Computed values

1. NbAu$_{4}$ (I4/m), under uniaxial strain of -1.6% in the [001] direction: HSEsol atomic volume 16.8 Å³/atom
2. Cs$_{2}$YbCl$_{4}$ (I4/mmm), at 1.5 GPa: N12 atomic volume 32.4 Å³/atom
3. PbTe$_{3}$ (P4/mmm): MS-PBEl atomic volume 33.1 Å³/atom
4. KMg$_{4}$Sb$_{3}$ (R-3m): PBEsol+D3 atomic volume 29.2 Å³/atom